DFT results

orthorhombic Al5 Cr2 V2 (Immm) | PET-OMat-S (machine-learned potential) (remark: doubtful: the cell and its end members may not have kept one structure) | energy relative to the composition-weighted average of V4Al5 and Cr4Al5 in their I4/mmm forms 9.683 meV/atom